r²SCAN+rVV10 gives the reaction Ge-H* + MoO2Cl2 → Ge-(MoO2Cl2·H)* on Si0.5Ge0.5(100) whose mixed Si-Ge dimers bear OH on Si and H on Ge, on alternating sides of the row (A = 1.22 nm² per cell) (remark: one random arrangement of the alloy) a H–Mo separation at the saddle point for the bond that forms of 1.78 Å, an O–Ge separation at the saddle point for the bond that forms of 2.49 Å, a Ge–H separation at the saddle point for the bond that breaks of 1.96 Å and a lower bound on the magnitude of the imaginary vibrational frequency at the transition state of 162 cm^-1.